Crystal; Symmetry; System; Method; Zr–neighbour distance averaged over the 6 closest atoms [Å]
ZrNbHfCN2; Pmmn; 2:2 superlattice; GGA-PBE; 2.286